Compound, Space group, Method, me* [m0]
Sr3Hf2PbO9, P-3m1, PBEsol, 0.45